- YGaTeO₆ [P3̄1c, No. 163], absolute temperature 300 K: r²SCAN cubic forces at classical thermal displacements percent of harmonic 13, four phonon percent of heat carrying phonons scattering 3, tunnelling percent of conductivity 4
- lithium metaborate [I4̄2d, No. 122], absolute temperature 600 K: r²SCAN cubic forces at classical thermal displacements percent of harmonic 16, four phonon percent of heat carrying phonons scattering 8, tunnelling percent of conductivity 6
- BaB2Se4 [Cc], at 300 K: r2SCAN+rVV10 cubic forces at classical thermal displacements percent of harmonic 15, four phonon percent of heat carrying phonons scattering 13, tunnelling percent of conductivity 14
- MnTe2O5 [Pbcn], at 300 K: r2SCAN+U cubic forces at classical thermal displacements percent of harmonic 17, four phonon percent of heat carrying phonons scattering 10, tunnelling percent of conductivity 21
- Mg₃TeSe₂ [Cc, No. 9], absolute temperature 300 K: r2SCAN+rVV10 cubic forces at classical thermal displacements percent of harmonic 22, four phonon percent of heat carrying phonons scattering 14, tunnelling percent of conductivity 1
- Ta₂Se [P4/nmm, No. 129], absolute temperature 600 K: r2SCAN+rVV10 cubic forces at classical thermal displacements percent of harmonic 20, four phonon percent of heat carrying phonons scattering 10, tunnelling percent of conductivity 2
- Sr₂HfSnO₆ [P2₁/c, No. 14], absolute temperature 600 K: r²SCAN cubic forces at classical thermal displacements percent of harmonic 20, four phonon percent of heat carrying phonons scattering 15, tunnelling percent of conductivity 26
- Na₂Cu₂TeO₆ [C2/m, No. 12], absolute temperature 300 K: r²SCAN cubic forces at classical thermal displacements percent of harmonic 15, four phonon percent of heat carrying phonons scattering 9, tunnelling percent of conductivity 5
- WMoTe2Se2 [P3m1], at 600 K: r2SCAN+rVV10 cubic forces at classical thermal displacements percent of harmonic 19, four phonon percent of heat carrying phonons scattering 5, tunnelling percent of conductivity 0.00
- TlTmSe₂ [R3̄m, No. 166], absolute temperature 600 K: r2SCAN+rVV10 cubic forces at classical thermal displacements percent of harmonic 29, four phonon percent of heat carrying phonons scattering 31, tunnelling percent of conductivity 14
- Zn₂GaSbO₆ [R3, No. 146], absolute temperature 300 K: r²SCAN cubic forces at classical thermal displacements percent of harmonic 15, four phonon percent of heat carrying phonons scattering 12, tunnelling percent of conductivity 7
- Hg2CdZnS4 [I-42m], at 300 K: r²SCAN cubic forces at classical thermal displacements percent of harmonic 25, four phonon percent of heat carrying phonons scattering 39, tunnelling percent of conductivity 11
- zirconium(IV) fluoride [P1̄, No. 2], absolute temperature 300 K: r²SCAN cubic forces at classical thermal displacements percent of harmonic 15, four phonon percent of heat carrying phonons scattering 12, tunnelling percent of conductivity 20
- ScRuSbO₆ [P4₂nm, No. 102], absolute temperature 600 K: r²SCAN cubic forces at classical thermal displacements percent of harmonic 19, four phonon percent of heat carrying phonons scattering 6, tunnelling percent of conductivity 7
- Al₂Se₂S [I4₁md, No. 109], absolute temperature 600 K: r2SCAN+rVV10 cubic forces at classical thermal displacements percent of harmonic 24, four phonon percent of heat carrying phonons scattering 34, tunnelling percent of conductivity 11
- SrPdVO₅ [P1̄, No. 2], absolute temperature 600 K: r²SCAN cubic forces at classical thermal displacements percent of harmonic 22, four phonon percent of heat carrying phonons scattering 14, tunnelling percent of conductivity 22